Simulation summary

a film of BP(110) (F-43m) on MgWO4(010) (P2/c) was studied in r²SCAN+rVV10, where its work of separation equals 0.31 J/m², its shortest distance across equals 1.48 Å and its interface dipole equals 1.31 eV.